DFT results

Formula & Case & Functional & Remark & Gibbs energy of the reactant complex relative to the separated reactants (25 °C) [kJ/mol] & Gibbs energy of the first transition state relative to the separated reactants (Si-O forms, 25 °C) [kJ/mol] & Gibbs energy of the intermediate relative to the separated reactants (adduct, 25 °C) [kJ/mol] & Gibbs energy of the product complex relative to the separated reactants (25 °C) [kJ/mol] \\
\hline
OH⁻-mediated Si–N bond breaking in the Si(OH)$_{3}$-NH$_{2}$ cluster model of silicon nitride in water & no further explicit waters, etchant at 1 mol/L, associative path & PBE0-D3(BJ)/SMD//B3LYP-D4 & this method missed its lab check; with so few waters the separated reactants lie too high, so the etchant seems too reactive & -47.9 & 40.8 & -15.9 & -83.6 \\